First-principles data

clean InP(110), recoil ejection of P from the surface, kick 50° from the outward normal at a random open azimuth to the P atom with 3 P-In bonds to the surface, 0.01 Å below the highest atom, 1.47 nm² cell at 0 K, single trajectory after a 6.967 eV recoil
functional: r²SCAN molecular dynamics
force pulling the P back (at 127.93 fs): 0.33 eV/Å